When dissociative electron attachment to gas-phase CaF$_{2}$ yielding CaF⁻ + F is calculated with r2SCAN-D4//ωB97X-D3(BJ) (remark: not checked against measurements), the thermochemical threshold energy at 0 K is 5.18 eV.
We ran rev-vdW-DF2 on an ordered monolayer of the amine C12H27N (R-NH2 → RNH2*, R = dodecyl) on bare TiN(100) (4.48 molecules per nm², 2 per cell) (remark: not checked against measurements) and found that its reaction energy per molecule (from the uncoated surface and the gas, negative if favourable) is -1.76 eV, its reaction energy per area (from the uncoated surface and the gas, negative if favourable) is -7.9 eV/nm² and its work function of the uncoated surface is 3.19 eV.
When Ag at the [1$\bar{2}$10](10$\bar{1}$1) STGB in hcp Ru (tilt axis [1$\bar{2}$10], boundary plane (10$\bar{1}$1)) (substitutional at a Ru site 1.9 Å from the GB plane, one solute per 0.66 nm²) is calculated with DFT-r2SCAN (remark: this method missed its lab check), the segregation energy from a substitutional site in bulk Ru (negative if bound) is -0.24 eV.
We ran r2SCAN + a Boltzmann size-effect model on rock-salt CTi in Fm$\bar{3}$m, No. 225 (single-crystalline, (111) top surface, I ∥ [10$\bar{1}$], specularity parameter p = 0 at all surfaces) (remark: not checked against measurements; its bulk resistivity comes from a calculation that missed its lab check) and found that its thin-film resistivity at 295 K (5 nm thick) is 36.5 μΩ cm, its thin-film resistivity at 295 K (10 nm thick) is 24.7 μΩ cm and its thin-film resistivity at 295 K (20 nm thick) is 18.1 μΩ cm.
We ran r2SCAN ΔSCF on an O atom (neighbours Ga at 1.84 Å (which has 4 O), Zn at 1.98 Å (4 O), In at 2.11 Å (5 O); 3.14 Å from the defect) at an O vacancy (charge +2; the missing O was bonded to 2 In and 1 Ga; nearest metals In at 2.2 Å, Ga at 2.3 Å, Zn at 2.8 Å and In at 3.3 Å) in low-density amorphous InGaZnO$_{4}$ (4.75 g/cm³) (remark: not checked against measurements; a learned potential made the glass; includes a lasting rearrangement of the glass; without the cell's charged background, about 0.2 eV higher per unit of positive charge) and found that its core-level O 1s binding-energy shift (relative to its element's mean in the defect-free film) is 0.14 eV.
We ran ωB97M-V//ωB97X-D3(BJ) on gaseous B(CO)⁻ (triplet, anion of: carbonylboron) (remark: the singlet is spin-contaminated, so the true gap is probably about twice this) and found that its electronic energy of the singlet relative to the triplet is 0.33 eV.
When the oxidative addition reaction Pt(CH$_{3}$)$_{2}$ + CH$_{3}$CH$_{2}$I → Pt(C$_{2}$H$_{5}$)(CH$_{3}$)$_{2}$I in the gas phase is calculated with CCSD(T)//ωB97X-D3(BJ) (remark: the same calculation in ωB97M-V missed its lab check on activation energies; backside and radical paths weren't searched; its basis overbinds saddles with such heavy atoms, so the barrier is probably too low), the activation enthalpy at 298 K (from separated reactants, singlet path) is -36.1 kJ/mol.
When the gas-phase dissociation of the weakly bound complex CF$_{3}$OH⁻ into CF$_{2}$OH and F⁻ (parent molecule: trifluoromethanol) is calculated with ωB97M-V//ωB97X-D3(BJ) (remark: not checked against measurements), the dissociation energy at 0 K is 2.77 eV.